DFT results

At the r²SCAN+DMFT at 600 K with no U on the anions level, Nb₆V₃O₁₁ in P3̄m1 shows a weight of the conductivity under 0.5 eV by DMFT, as a share of the bands' of 22 %, a daylight transmittance of a metal's 10 nm film by DMFT of 39 %, a solar absorptance of a metal's flat surface by DMFT of 64 %, an absorption coefficient at 633 nm by DMFT of 28.2 per μm, a reflectance at 633 nm by DMFT of 36 % and a gap of the paramagnet in DMFT's optics of 0.0 eV.
At the r²SCAN+DMFT at 600 K with no U on the anions level, Nb₃VO₅ in P2₁/m shows a weight of the conductivity under 0.5 eV by DMFT, as a share of the bands' of 70 %, a daylight transmittance of a metal's 10 nm film by DMFT of 44 %, a solar absorptance of a metal's flat surface by DMFT of 45 %, an absorption coefficient at 633 nm by DMFT of 49.3 per μm, a reflectance at 633 nm by DMFT of 53 % and a gap of the paramagnet in DMFT's optics of 0.0 eV.
At the r²SCAN+DMFT at 600 K with no U on the anions level, Sr₃Ti₃O₈ in Pmma shows a weight of the conductivity under 0.5 eV by DMFT, as a share of the bands' of 84 %, a daylight transmittance of a 10 nm film by DMFT of 93 %, a solar absorptance of a metal's flat surface by DMFT of 75 %, an absorption coefficient at 633 nm by DMFT of 4.6 per μm, a reflectance at 633 nm by DMFT of 10 % and a paramagnet's gap in DMFT's optics of 0.0 eV.
At the r²SCAN+DMFT at 600 K with no U on the anions level, Hf₂TiN₃ in I4/mmm shows a weight of the conductivity under 0.5 eV by DMFT, as a share of the bands' of 92 %, a daylight transmittance of a 10 nm film by DMFT of 48 %, a solar absorptance of a metal's flat surface by DMFT of 25 %, an absorption coefficient at 633 nm by DMFT of 75.7 per μm, a reflectance at 633 nm by DMFT of 81 % and a paramagnet's gap in DMFT's optics of 0.0 eV.
At the r²SCAN+DMFT at 600 K with no U on the anions level, V4O9 in Pnma shows a weight of the conductivity under 0.5 eV by DMFT, as a share of the bands' of 49 %, a daylight transmittance of a 10 nm film by DMFT of 83 %, a solar absorptance of a metal's flat surface by DMFT of 80 %, an absorption coefficient at 633 nm by DMFT of 7.9 per μm, a reflectance at 633 nm by DMFT of 14 % and a paramagnet's gap in DMFT's optics of 0.0 eV.
According to r²SCAN+DMFT at 600 K with no U on the anions, V₃N₂ in R3̄c has a weight of the conductivity under 0.5 eV by DMFT, as a share of the bands' of 89 %, a daylight transmittance of a metal's 10 nm film by DMFT of 21 %, a solar absorptance of a flat surface by DMFT of 39 %, an absorption coefficient at 5000 nm by DMFT of 28.5 per μm, a reflectance at 5000 nm by DMFT of 86 % and a paramagnet's gap in DMFT's optics of 0.0 eV.
According to r²SCAN+DMFT at 600 K with no U on the anions, LuNi₇O₁₂ in Im3̄ has a weight of the conductivity under 0.5 eV by DMFT, as a share of the bands' of 104 %, a daylight transmittance of a metal's 10 nm film by DMFT of 46 %, a solar absorptance of a flat surface by DMFT of 60 %, an absorption coefficient at 5000 nm by DMFT of 27.6 per μm, a reflectance at 5000 nm by DMFT of 88 % and a paramagnet's gap in DMFT's optics of 0.0 eV.
At the r²SCAN+DMFT at 600 K with no U on the anions level, TiNb₃N₄ in Pm3̄m shows a weight of the conductivity under 0.5 eV by DMFT, as a share of the bands' of 91 %, a daylight transmittance of a 10 nm film by DMFT of 44 %, a solar absorptance of a metal's flat surface by DMFT of 13 %, an absorption coefficient at 633 nm by DMFT of 87.5 per μm, a reflectance at 633 nm by DMFT of 88 % and a paramagnet's gap in DMFT's optics of 0.0 eV.